DFT results

Compound	Symmetry	System	Method	Result
Mg3ZnInAsSe4	R3m	-	r²SCAN	K_0 53 GPa
Al6W3O16	P-1	-	r²SCAN+U	K_0 212 GPa
ZnBeO2	I-42d	wavelength: 193, thickness: 1200, diameter: 40, bias: 3, gap: HSE06, bands: semilocal	a photodiode's simulation (drift-diffusion, with HSE06's gap and AMSET on r²SCAN's bands)	PD bandwidth 20.20 GHz; QE at 193 nm 100 %; bandwidth-efficiency product 20.20 GHz; photodiode saturation current density 2003.4 A/cm²
Ba2YSb3Te8	P2_1/m	-	r²SCAN+rVV10	static k value 38.6
NiBe7	Fm-3m	-	r²SCAN	shear modulus of elasticity 81 GPa; modulus of elasticity 204 GPa
RbInHf2N4	R-3m	temperature: 300	Boltzmann equation in PET-MAD, on a structure that the potential relaxed and DFT didn't	direction-averaged lattice thermal conductivity at 300 K from the phonon BTE with a machine-learning interatomic potential 9.91 W/mK; largest principal value of the lattice thermal conductivity tensor at 300 K (machine learning interatomic potential, phonon BTE) 12.74 W/mK; min. principal κ_L (300 K, BTE, MLIP) 4.24 W/mK; ratio of largest to smallest principal lattice thermal conductivity at 300 K from the phonon Boltzmann equation with a machine-learnt potential 3.01; isotopically pure mean κ_L at 300 K (MLIP, BTE) 10.01 W/mK; average phonon linewidth-to-frequency ratio at 300 K from the Boltzmann transport equation with a machine-learned interatomic potential 1.92 %
LiBa2Bi	Fm-3m	-	r²SCANh	magnetic moment 0.00 μ_B/atom
Gd3Ni2TaO9	P2_1/c	-	r²SCAN+U	shear modulus of elasticity 79 GPa; modulus of elasticity 205 GPa
Mn2ZrAl	Fm-3m	-	r²SCAN	formation enthalpy -0.21 eV per atom
TiW2	I4/mmm	-	r²SCAN	average volume per atom 15.9 Å³/atom
Re3B(0001)	R-3c	-	r²SCAN	surface energy per unit area 2.85 J/m^2
Fe8Co3Cu	P4/mmm	-	r²SCAN	formation enthalpy -0.07 eV per atom